Crystal, Symmetry, Theory, Remark, Result
ilmenite-type ZnMnO3, -, r²SCAN+rVV10, the magnetic order is undecided, site magnetic moment (max.) 2.52 Bohr magnetons; saturation magnetic polarisation Js 0.72 T; energy gain of the FM state over the most stable alternative spin configuration 0.0 meV per magnetic atom
Ti3GeN2, P6_3/mmc, "r²SCAN, with faces that a learned potential relaxed and DFT didn't", -, energy of formation of a 5 nm nanocrystal based on surface slabs optimised with an ML potential instead of DFT -1.305 eV atom⁻¹
AgCu2AsTe4, I-42m, r²SCAN, -, calculated density 6.08 g/cc; energy above the convex hull of competing phases 15 meV per atom; atomisation energy per atom 2.88 eV atom⁻¹; density of states at the Fermi level 0.17 per eV per atom
MnIrO4, I4_1md, r²SCAN+rVV10, -, calculated density 8.73 g/cc; energy above the convex hull of competing phases 20 meV per atom; atomisation energy per atom 5.26 eV atom⁻¹